Within RPBE at r2SCAN's lattice, the C-Zr pair (C<sub>O</sub>–Zr<sub>Ga</sub>) in monoclinic Ga<sub>2</sub>O<sub>3</sub> (C1-symmetric configuration at the Ga (CN 6) and O (CN 4) positions, charge -1) is found to have an average C–Ga bond length over 2 bonds to the defect C of 1.892 Å.